Simulation summary

compound & symmetry & method & CIE L* & CIE a* & b* (CIELAB color) & CIELAB chroma C* \\
\hline
BaGeF & R$\bar{3}$m, No. 166 & DFT (r2SCAN) & 65 & 4 & -3 & 5 \\
ScZr$_2$Sn & P4/mmm, No. 123 & DFT (r2SCAN) & 75 & 2 & 0.00 & 2 \\
BaGa2Sn2 & I4/mmm & DFT (r2SCAN) & 82 & -4 & -5 & 6 \\
RbHPo & Amm2 & r2SCAN+rVV10 & 70 & -1 & 2 & 2 \\